First-principles data

Li2MgGa (111) surface [F-43m, cubic] by r2SCAN meta-GGA → specific surface energy 0.73 J m-2
Sc3As2S (130) surface [Immm, orthorhombic] by DFT (PBEsol) → specific surface energy 0.72 J m-2